Simulation summary

PET-MAD-S 1.6 (machine-learned potential) gives Cs2Rb2OAt2 (space group I4/mmm, No. 139) a lowest Γ-point phonon frequency excluding acoustic modes (imaginary reported as negative) of 27.75 cm^-1. MACE-MPA-0 (machine-learned potential) gives SrCoNiP2 (space group I-4m2, No. 119) a lowest Γ-point phonon frequency excluding acoustic modes (imaginary reported as negative) of 104.8 cm^-1. GGA-PBEsol predicts that LaAuZn2Ge (space group I4mm, No. 107) has a lowest Γ-point phonon frequency excluding acoustic modes (imaginary reported as negative) of 62.96 cm^-1. PET-OMat-S (machine-learned potential) predicts that Ga2Al3P3Sb2 (space group Imm2, No. 44) has a lowest Γ-point phonon frequency excluding acoustic modes (imaginary reported as negative) of 60.57 cm^-1.